| crystal | symmetry | system | method | result |
|---|---|---|---|---|
| Li<sub>2</sub>TaOsO<sub>6</sub> | R3 | - | DFT (LDA) | magnetic moment 0.16 μB/atom |
| FeSi-type OsSi | P213 | +2% biaxial strain in the (111) plane | DFT-PBEsol | lowest optical phonon at the zone centre (negative if imaginary) 121.3 cm⁻¹ |